Simulation summary

DFT (PBEsol) predicts that h-BN-like ZnO with 8.33% Ca substitution on the cation sublattice, layers constrained to be planar (clamped to the wurtzite phase's (0001) plane at -2% biaxial strain, one quasi-random Zn44Ca4O48 cell) (remark: not checked against measurements) has a ΔE relative to the wurtzite film of 293.2 meV per formula unit. r2SCAN+rVV10 predicts that layered hexagonal AlN held planar, containing substitutional oxygen on 6.25% of anion sites compensated by vacancies on 2.08% of cation sites (clamped to the wurtzite phase's (0001) plane at -3% biaxial strain, Al47N45O3 cell) (remark: not checked against measurements) has a ΔE relative to the wurtzite film of 656.0 meV per formula unit. DFT-LDA gives layered hexagonal (held flat) AlN with Zr on 6.25% of the cation sites and compensating vacancies on 2.08% of the cation sites (clamped to the wurtzite phase's (0001) plane at 0% biaxial strain, one quasi-random Al44Zr3N48 cell) (remark: not checked against measurements) a ΔE relative to the wurtzite film of 294.6 meV per formula unit. r2SCAN+rVV10 predicts that planar-constrained hexagonal h-GaN with 16.7% of the cations replaced by Mg and 16.7% by Ti (clamped to the wurtzite phase's (0001) plane at +2% biaxial strain, one quasi-random Ga32Mg8Ti8N48 cell) (remark: not checked against measurements) has a ΔE relative to the wurtzite film of 266.4 meV per formula unit.